Computed values

1. (110)-oriented copper with 1.4 × 10¹⁴ hydrogen atoms/cm² added to its bare surface, recoil ejection of CuH from the surface, collective kick of the CuH unit (shared ligands in) along the surface normal, outward, 7 Cu–Cu and 2 H–Cu bonds to the surface, Cu at −0.51 Å relative to the highest atom, 0.72 nm² cell, 0 K, one 4.787 eV trajectory: r2SCAN molecular dynamics potential energy gained by the system at time 13.99 fs 0.46 eV, potential energy gained by the system at time 29.39 fs 1.26 eV, potential energy gained by the system at time 44.79 fs 1.97 eV, potential energy gained by the system at time 64.16 fs 2.67 eV, potential energy gained by the system at time 88.36 fs 3.26 eV, potential energy gained by the system at time 115.86 fs 3.70 eV